Calculated properties

Ru(0001)-(2×2) with 0.25 ML of O in hcp sites, surface Ru atom (bonded to 9 Ru, and to N of the adsorbate; 1.1 Å below the adsorbate-free surface's top heavy atom) beside reacted SiH3(NEt2) (split into C4H11NSi (on O and Ru) and 2 × H (on Ru)), at a coverage of 0.99/nm² by r²SCAN on r²SCAN+rVV10 geometries (remark: other products may be lower) -> Bader effective charge of ruthenium in the ground state 0.14 e, atoms-in-molecules (AIM) charge on Ru with the core vacancy present and its charge counted -0.16 e